Calculated properties

compound	space group	case	functional	average DOS within approximately ±0.2 eV of the Fermi level [states/eV per atom]
ReMoS4	C2/m, #12	two-dimensional structure, 2L	DFT-LDA	0.456